First-principles data

[r2SCAN meta-GGA] CrFeP (P21/m): Fe–P nearest-neighbor distance = 2.20 Å, Cr–P nearest-neighbor distance = 2.36 Å
[r²SCAN+rVV10 shifted to the HSE06 gap] TlBaPS4 (P21/m): refractive index in the long-wavelength limit = 2.28, high-frequency relative permittivity = 5.21, n(589 nm) = 2.39, optical birefringence (λ → ∞) = 0.052, refractive-index anisotropy at 589 nm = 0.065, νd = 17